Computed values

## Ca2GeTe3 (space group Immm)
HSE06 results
calculated minimum direct band gap: 1.59 eV
calculated band-gap energy (incl. SOC): 1.55 eV
calculated min. direct gap (incl. SOC): 1.55 eV

## NH4LiBeF4 (space group Pna21)
r2SCAN results
calculated minimum direct band gap: 7.65 eV

## HgGa2SeS3 (space group P1)
HSE06 results
calculated minimum direct band gap: 2.38 eV
calculated band-gap energy (incl. SOC): 2.35 eV
calculated min. direct gap (incl. SOC): 2.35 eV

## CsAgZn2Cl6 (space group C2/c)
r²SCAN+rVV10 results
calculated minimum direct band gap: 3.23 eV

## Tl2MnFeCl6 (space group C2/m)
HSE06 results
calculated minimum direct band gap: 3.51 eV
calculated band-gap energy (incl. SOC): 3.46 eV

## Cs2HgZnF6 (space group Fm-3m)
HSE06 results
calculated minimum direct band gap: 3.76 eV
calculated band-gap energy (incl. SOC): 3.71 eV
calculated min. direct gap (incl. SOC): 3.71 eV

## Ac3MoN5 (space group I4/mcm)
r2SCAN results
calculated minimum direct band gap: 0.97 eV
calculated band-gap energy (incl. SOC): 0.80 eV

## CsKPtH2 (space group R3m)
HSE06 results
calculated minimum direct band gap: 3.40 eV
calculated band-gap energy (incl. SOC): 3.00 eV
calculated min. direct gap (incl. SOC): 3.10 eV